Calculated properties

Crystal & Space group & Case & Functional & E_f [eV per atom] \\
\hline
Sm2C3N6 & R-3c, No. 167 & non-spin-polarized & r²SCAN+rVV10 & -0.9 \\
Ni3BaSi2 & C2/m, No. 12 & - & r2SCAN & -0.4 \\
InLiO2 & R-3m, No. 166 & - & r²SCAN+rVV10 & -2.0 \\
TlZrMg2 & P4/mmm, No. 123 & - & r2SCAN & -0.2 \\
BiTi3Te & P4/nmm, No. 129 & - & r2SCAN & -0.4 \\
Ga2AgPSe2 & I-4m2, No. 119 & - & r²SCAN+rVV10 & -0.5 \\
Ti8C3N2 & C2/m & - & PBEsol & -1.2 \\
Al8Zn15MgAg8O32 & I-4, No. 82 & - & r²SCANh & -1.9 \\
PtTa2Se7 & C2/m, No. 12 & - & vdW-DF3-opt2 & -0.6 \\
InEr2Te & Cmcm, No. 63 & - & r2SCAN & -1.1 \\
Hf6GaSb2 & P-62m & - & PBEsol & -0.5 \\
Ca2CuSi3 & Fmmm & - & r2SCAN & -0.6 \\
ZnNi4Sc & F-43m, No. 216 & - & r²SCAN+rVV10 & -0.4 \\
CuLa2Te4 & P2_1, No. 4 & - & r²SCAN+rVV10 & -1.4 \\
Nb2TaTe6 & C2/m, No. 12 & - & optB86b-vdW & -0.4 \\
Cr7P6O24 & P-1, No. 2 & - & r²SCANh & -2.4 \\
V2WO6 & P42/mnm & - & r²SCAN+U & -2.4 \\
NiIn15Se16S8 & Cm & - & r²SCAN+rVV10 & -0.6 \\
CuLa3N3 & P4/mmm, No. 123 & - & r2SCAN & -1.3 \\
Cd31Be8TaTe40 & P1 & - & r²SCAN+rVV10 & -0.5 \\
Cu2Se3 & Fdd2, No. 43 & - & HSE06 & 0.0 \\
ZnCu2GeS4 & Pc, No. 7 & - & r2SCAN & -0.6 \\
Cd7ZrSb16 & C2, No. 5 & - & r²SCANh & 0.0 \\
Zn2RhY & Cmcm, No. 63 & - & r2SCAN & -0.6 \\
Bi4Pd4Zr3 & I-42m, No. 121 & - & r2SCAN & -0.6 \\
SrCu4As2 & R-3m & - & PBEsol & -0.4 \\
Sc3Sb2S & P-3m1, No. 164 & - & r2SCAN & -1.4 \\
LaRb3Sb2O6 & P-3m1, No. 164 & - & HSE06 & -2.0 \\
Sn2Rh2Sc & Pmmn, No. 59 & - & r2SCAN & -0.8 \\
Y2ZnTe & Cmcm & - & r2SCAN & -1.0 \\
Li2Mg2Cu & R-3m & - & LDA & -0.1 \\
TiV2Se4 & C2/m & - & r2SCAN & -1.1 \\